[DFT-r2SCAN] Zr diffusing along the (10-11)[1-210] STGB of hcp Ru (remark: this method missed its lab check): relative energy of substitutional Zr, referenced to the most stable Zr state there = 0.00 eV, energy of the Zr–vacancy complex on Ru sites above the most stable Zr configuration there = 1.57 eV